First-principles data

ZnO, complex formed by Mg substituting for Zn and a vacant Zn site, charge 0, spin 1, about C1 symmetry, nucleus: Zn with 4 O at 1.94 to 2.01 Å, 5.31 Å from the atom with the most spin by r2SCAN on HSE06 geometries => zinc-67 nuclear quadrupole coupling constant (NQCC) 13.9 MHz, Voronoi spin population of the atom 0.010 electrons
InGaZnO4 (#10), P substituting for O, Ga and Zn ordered in rows, charge 0, spin 1/2, on the O site with 2 Ga and 2 Zn at a mean 2.03 Å, about Cs symmetry, nucleus: Zn with 4 O at 1.92 to 2.04 Å and 1 P at 2.42 Å, 2.42 Å from the atom with the most spin by DD-PBE0 on HSE06 geometries (remark: this charge is never the stable one) => zinc-67 nuclear quadrupole coupling constant (NQCC) -9.08 MHz, Voronoi spin population of the atom 0.080 electrons